First-principles data

* *CH<sub>3</sub>OH → *CH<sub>2</sub>OH + *H on N(CH<sub>3</sub>)<sub>2</sub>*-precovered Mo(110), 4.5 N(CH<sub>3</sub>)<sub>2</sub>* nm⁻², cell cross-section 1.12 nm^2: harmonic transition-state theory on RPBE//rev-vdW-DF2 (remark: the layer rearranges into a higher form than its reference, and a lower one may exist) log10 k<sub>b</sub> (s⁻¹ per site, unit coverages) at 300 °C 8.8, log10 γ (reaction probability per gas-phase collision with the surface, no blocking by the layer, 300 °C) -13.5
* the reaction Ir(cod)(Cp)* → Ir(cyclo[CCHCHCHCH])(cod)* + H* on Ir(100), cod: 1,5-cyclooctadiene: harmonic transition-state theory on r2SCAN+rVV10//rev-vdW-DF2 (remark: the same calculation in rev-vdW-DF2 missed its lab check on barriers; an adsorbate's ring lies on the surface, and has nearly left its metal) log10 k<sub>b</sub> (s⁻¹ per site, unit coverages) at 300 °C -26.1
* reaction RuCl2(CO)3* + Al* → RuCl(CO)3* + AlCl* on the Ru(0001) surface: harmonic transition-state theory on optB88-vdW//rev-vdW-DF2 (remark: the same calculation in rev-vdW-DF2 missed its lab check on barriers; a ligand is bound by another atom than usual) log10 k<sub>b</sub> (s⁻¹ per site, unit coverages) at 300 °C 2.5
* the reaction Al(Me-amd)I2* → AlI2* + Me-amd* on Al/Cu-terminated θ-CuAl2(101), Me-amd: N,N'-dimethylacetamidinate: harmonic transition-state theory on optB88-vdW//rev-vdW-DF2 (remark: the same calculation in rev-vdW-DF2 missed its lab check on barriers; a lower minimum than the products' lies just after the saddle) log10 k<sub>b</sub> (s⁻¹ per site, unit coverages) at 300 °C 13.1
* *H<sub>2</sub>O<sub>2</sub> → *OOH + *H on CO*-precovered Rh(111), 9.9 CO* nm⁻², cell cross-section 1.01 nm^2: harmonic transition-state theory on optB88-vdW//rev-vdW-DF2 (remark: the same calculation in rev-vdW-DF2 missed its lab check on clean surfaces' barriers; an adsorbed state may be short-lived) log10 k<sub>b</sub> (s⁻¹ per site, unit coverages) at 300 °C 7.5